Simulation summary

Rb$_{2}$S$_{5}$ (P2$_{1}$2$_{1}$2$_{1}$) by r2SCAN+rVV10 => theoretical E$_{gap}$ 2.0 eV